Calculations on the neutral V_Si defect (next to 3 Mo, 2 Nb and 9 Si) in Nb2MoSi6 (C222, No. 21) (supercell size: 36 atoms, reference: pure elements) with PET-MAD-S 1.6 (machine-learned potential) yield a formation enthalpy of 1.40 eV.
Calculations on a sheet of VMo2ReS8 with DFT (PBE) yield an alloy formation energy referenced to the corresponding Mo3ReS8 and V3ReS8 sheets of -73.67 meV per atom.
Calculations on Sn3S2Se4 (Cm) with DFT-LDA yield a formation enthalpy of -0.37 eV per atom.
With r2SCAN+D3(BJ)-ATM, we obtain for the neutral V_N defect (site 4 of 4) in ordered AlTa0.5Nb0.5N2O (P1, No. 1) (supercell size: 30 atoms, reference: pure elements) (remark: doubtful: it includes the strain energy of another functional's geometry) a formation enthalpy of 4.60 eV.
Calculations on the wolframite-type NiWO4 (001) surface (film thickness 9.8 Å) with SevenNet-l3i5 (machine-learned potential) (remark: not the ground state) yield a surface energy of 1.20 J/m².
With rev-vdW-DF2, we obtain for the neutral V_Te defect in MoSeTe (P6_3mc, No. 186) (supercell size: 24 atoms, reference: pure elements) a formation enthalpy of 2.51 eV.
With DFT (PBE), we obtain for zinc-blende CdSe a ν_VRH of 0.349, a longitudinal sound speed in the polycrystalline material of 3.507 km/s, a transverse acoustic velocity vT in polycrystalline form of 1.690 km/s and a Debye temperature from elastic constants of 182.9 K. As measured, CdSe (P63mc) has a Poisson's ratio of 0.37, a longitudinal speed of sound of 3.86 km/s (300 K) and a Debye temperature of 181 K. As measured, CdSe (hexagonal, class 6mm, P63mc) has a transverse speed of sound of 1540 m/s, or 1.54 km/s (piezoelectrically stiffened shear mode v4D).
With PBE+D3, we obtain for a (001) slab of MgAg2 (film thickness ca. 10 Å, {0001} surface in the underlying hexagonal setting, Hg substitution at the outermost Ag positions) (remark: doubtful: the cells may differ in a second way, such as a distortion that only some of them made, so their differences needn't come from the stated change) a DOS within ~0.2 eV of EF of 0.344 states/eV per atom.
With DFT-LDA, we obtain for ordered WSe1.75Te0.25 (P3m1, No. 156) a theoretical largest Eg near the Fermi energy of 0.661 eV and a theoretical energy gap between occupied and unoccupied states of 0.661 eV.
With HSE06@PBE, we obtain for BaSr2Zr3O9 (P-3m1, No. 164) a theoretical energy gap of 5.09 eV.
Calculations on an ultrathin sheet of rhombohedral MoSe2 (thickness of 4 layers) with DFT (PBE) yield a theoretical lowest direct bandgap of 1.190 eV. Experiment gives bulk MoSe2 (2H, P63/mmc) a smallest direct gap of 1.69 eV (single crystal, 77 K, A exciton series limit, E perpendicular to c, exciton absorption series).
With LDA (VWN), we obtain for the CsCl-type MnPd (110) surface (film thickness 17.4 Å) (remark: not the ground state; doubtful: it includes the strain energy of another functional's geometry) a surface energy of 1.72 J/m².
Calculations on the InBNP (11-20) surface (P3m1, No. 156) (film thickness 8.4 Å) with r2SCAN meta-GGA yield an EA of 4.21 eV.
With DFT (PBEsol), we obtain for Mn substituting for Cu in Cu3Pt (Pm-3m) (1 in 24) a substitutional energy of -0.16 eV.
Calculations on an ultrathin sheet of ordered SnPtS2Te0.5Se1.5 with rev-vdW-DF2 (remark: doubtful: it includes the strain energy of another functional's geometry) yield an alloy formation energy referenced to the corresponding SnPtS2Se2 and SnPtS2Te2 sheets of 1.667 meV per atom.
With WC, we obtain for the ordered Sn0.75Ge0.25 (001) surface (C2/c, No. 15) (film thickness 4.0 Å) (remark: doubtful) an electron work function of 4.06 eV.
With HSE06 hybrid DFT, we obtain for the ordered Sc0.5Al0.5N (10-10) surface (R-3m, No. 166) (film thickness 4.4 Å) a valence band maximum below the vacuum level of 3.95 eV.
Calculations on ordered Sc0.6In0.2Al0.2N (I4mm, No. 107) with DFT-LDA yield a theoretical energy gap of 0.21 eV.
Calculations on the BiAs (100) surface (C2/m, No. 12) (film thickness 14.4 Å) with DFT (PBEsol) yield an electron work function of 4.32 eV.
Calculations on Zr12MnNiTe4 (P-62m) with r2SCAN meta-GGA yield an elastic constant C33 of 184.2 GPa, an elastic constant C44 of 74.10 GPa, a highest Gamma-point phonon wavenumber of the calculated cell of 241.5 cm^-1 and a mixing energy relative to Zr6MnTe2 and Zr6NiTe2 in the P-62m structure of 18.00 meV per atom.
Calculations on the neutral V_Mg defect in B1 MgO (O-rich limit, 32-atom supercell) with r2SCAN+rVV10 yield a formation enthalpy of 3.21 eV.
With PBE+D4, we obtain for the (100) surface of InAl2PAs2 (Imm2) (4.1 Å film) a valence band maximum below the vacuum level of 5.68 eV.
Calculations on the ordered NiP0.5As0.5 (11-20) surface (P-6m2, No. 187) (film thickness 5.2 Å) with DFT (PBEsol) yield an average nearest-neighbor distance ⟨dNN⟩ of 2.239 Å, a vertical distance between the film's topmost and bottommost nuclei of 3.773 Å and a minimum interatomic distance of 2.180 Å.
With DFT (PBEsol), we obtain for the (100) surface of orthorhombic LaInO3 (Pnma) (8.9 Å film) an average nearest-neighbor distance ⟨dNN⟩ of 2.163 Å, a vertical distance between the film's topmost and bottommost nuclei of 7.663 Å and a minimum interatomic distance of 2.074 Å.
With PET-OMat-S (machine-learned potential), we obtain for the ordered In0.4Al0.6P0.8As0.2 (100) surface (Imm2, No. 44) (film thickness 6.0 Å) a surface energy of 0.75 J/m².
Calculations on the InGaO3 (0001) surface (R-3, No. 148) (film thickness 14.3 Å) with DFT (PBEsol) (remark: doubtful: it includes the strain energy of another functional's geometry) yield a surface energy of 1.15 J/m².
With MACE-MPA-0+D3(BJ) (machine-learned potential), we obtain for ordered Hf0.5Zr0.5O2 (Pc, No. 7) a mixing energy relative to ZrO2 and HfO2 in the Pca21 structure of 2.354 meV per atom.
Calculations on the ZrWC2 (11-20) surface (P-6m2, No. 187) (film thickness 4.6 Å) with DFT (PBEsol) yield an average nearest-neighbor distance ⟨dNN⟩ of 2.077 Å, a vertical distance between the film's topmost and bottommost nuclei of 3.178 Å and a minimum interatomic distance of 1.980 Å.
Calculations on Ga4N3Cl3 (Cm, No. 8) with MACE-MPA-0+D3(BJ) (machine-learned potential) yield an incompressibility of 35 GPa.
With DFT (PBE), we obtain for Al2GaB3P6 (Cm) a formation enthalpy of -0.21 eV per atom.
Calculations on the GaAl2Sb3 (010) surface (Imm2, No. 44) (film thickness 6.5 Å) with r2SCAN meta-GGA (remark: doubtful: it includes the strain energy of another functional's geometry) yield a surface energy of 0.71 J/m².
Calculations on zinc-blende AlP with DFT (PBEsol) yield a longitudinal sound speed in the polycrystalline material of 7.933 km/s, a transverse acoustic velocity vT in polycrystalline form of 4.424 km/s and a Debye temperature from elastic constants of 536.3 K. Experimentally, it has a Debye temperature of 687 K (300 K).